First-principles data

crystal; symmetry; functional; result
Na3WN3; Cc, No. 9; r2SCAN; "elastic modulus c44 32.5 GPa; elastic modulus c55 30.3 GPa; elastic modulus c66 37.1 GPa; elastic modulus c15 -7.6 GPa; elastic modulus c25 2.8 GPa; elastic modulus c35 2.3 GPa"
BaAsS2; C2, No. 5; r2SCAN+rVV10; energy spacing of the two uppermost valence bands 0.82 eV